{"compound": "WZrS2Te2", "space_group": "P3m1, trigonal", "method": "rev-vdW-DF2", "lowest Γ-point phonon frequency excluding acoustic modes (imaginary reported as negative) [cm⁻¹]": 19.58}
{"compound": "PdCuY2", "space_group": "Fm-3m, cubic", "method": "PET-MAD-S 1.6 (machine-learned potential)", "lowest Γ-point phonon frequency excluding acoustic modes (imaginary reported as negative) [cm⁻¹]": 86.00}
{"compound": "Mn4PdCo3", "space_group": "Im-3m, cubic", "system": "at the lattice parameters of Co3NiMn4", "method": "GGA-PBEsol", "lowest Γ-point phonon frequency excluding acoustic modes (imaginary reported as negative) [cm⁻¹]": 146.7}
{"compound": "monoclinic Cu2SiS3", "space_group": "Cc", "method": "HSE", "lowest Γ-point phonon frequency excluding acoustic modes (imaginary reported as negative) [cm⁻¹]": 64.83}
{"compound": "scandium aluminate", "space_group": "R3c, rhombohedral", "method": "PET-OMat-S (machine-learned potential)", "lowest Γ-point phonon frequency excluding acoustic modes (imaginary reported as negative) [cm⁻¹]": 228.8, "direction-averaged lattice contribution to the thermal conductivity at 300 K [W/m-K]": 11.54, "κ_ph(300 K) perpendicular to the c axis [W/m-K]": 11.62, "κ_ph ∥ c at 300 K [W/m-K]": 11.37, "average lattice thermal conductivity of the isotopically pure crystal at 300 K [W/m-K]": 11.54}
{"compound": "B-tantalum pentoxide", "space_group": "C2/c, monoclinic", "method": "GGA-PBEsol", "lowest Γ-point phonon frequency excluding acoustic modes (imaginary reported as negative) [cm⁻¹]": 82.27, "one-third of the trace of the high-frequency dielectric tensor": 5.664, "directionally averaged long-wavelength refractive index": 2.380, "observed": "Ta2O5 (phase not stated): electronic permittivity 4.84 (from refractive index squared), refractive index 2.24 (single crystal, at 514.5 nm)"}
{"compound": "RuPdZn2", "space_group": "Fm-3m", "method": "MACE-MPA-0 (machine-learned potential)", "lowest Γ-point phonon frequency excluding acoustic modes (imaginary reported as negative) [cm⁻¹]": 137.0}
{"compound": "MoCuAl", "space_group": "Fmmm", "method": "SevenNet-0 (machine-learned potential)", "remark": "doubtful: it relaxed to a cell whose proportions differ from the given one's by over 8%", "lowest Γ-point phonon frequency excluding acoustic modes (imaginary reported as negative) [cm⁻¹]": 39.38}
{"compound": "HgMgO2", "space_group": "P63/mmc, hexagonal", "method": "r²SCAN", "remark": "doubtful: two programs disagree under PBEsol", "lowest Γ-point phonon frequency excluding acoustic modes (imaginary reported as negative) [cm⁻¹]": 19.83}
{"compound": "Ga3Sr3Ge2SbO14", "space_group": "P321, trigonal", "system": "biaxial ε_∥ = +1.5%, (0001) plane", "method": "r²SCAN+D3(BJ)", "lowest Γ-point phonon frequency excluding acoustic modes (imaginary reported as negative) [cm⁻¹]": 47.41, "one-third of the trace of the high-frequency dielectric tensor": 3.239, "directionally averaged long-wavelength refractive index": 1.800, "birefringence (n_e − n_o)": 0.013}
{"compound": "SnGe9Si2", "space_group": "P3m1", "method": "r²SCAN", "remark": "metallic, and in good metals electrons carry most of the heat; the lattice part leaves out scattering by electrons, so may be too high", "lowest Γ-point phonon frequency excluding acoustic modes (imaginary reported as negative) [cm⁻¹]": 37.94, "direction-averaged lattice contribution to the thermal conductivity at 300 K [W/m-K]": 31.23, "κ_ph(300 K) perpendicular to the c axis [W/m-K]": 37.86, "average lattice thermal conductivity of the isotopically pure crystal at 300 K [W/m-K]": 35.57}
{"compound": "GaAlIn2S4", "space_group": "Cm, monoclinic", "system": "+1% (010) biaxial strain, out-of-plane dimension fixed", "method": "r²SCAN", "lowest Γ-point phonon frequency excluding acoustic modes (imaginary reported as negative) [cm⁻¹]": 35.84, "one-third of the trace of the high-frequency dielectric tensor": 7.437, "directionally averaged long-wavelength refractive index": 2.727}
{"compound": "iron diboride", "space_group": "P63/mmc, hexagonal", "method": "PET-MAD-S 1.6 (machine-learned potential)", "lowest Γ-point phonon frequency excluding acoustic modes (imaginary reported as negative) [cm⁻¹]": 272.5}
{"compound": "MgSr3O", "space_group": "Pm-3m, cubic", "method": "DFT-LDA", "lowest Γ-point phonon frequency excluding acoustic modes (imaginary reported as negative) [cm⁻¹]": 88.09}
{"compound": "AgPtCaGe2", "space_group": "I-4m2, tetragonal", "method": "GGA-PBEsol", "lowest Γ-point phonon frequency excluding acoustic modes (imaginary reported as negative) [cm⁻¹]": 41.12}
{"compound": "InSnRbBr4Cl2", "space_group": "C2, monoclinic", "system": "biaxial ε_∥ = -2.4%, (001) plane", "method": "r²SCAN+D3(BJ)", "lowest Γ-point phonon frequency excluding acoustic modes (imaginary reported as negative) [cm⁻¹]": -27.88, "one-third of the trace of the high-frequency dielectric tensor": 3.241, "directionally averaged long-wavelength refractive index": 1.800}